DFT results

hybrid DFT (HSE06) gives HfMo2Ti2S5Se5 [#8] (remark: doubtful: it includes the strain energy of another functional's geometry) an enthalpy of mixing ΔH_mix from the Cm end members Hf3Ti2S5Se5 and Mo3Ti2S5Se5 of 59.95 meV per atom.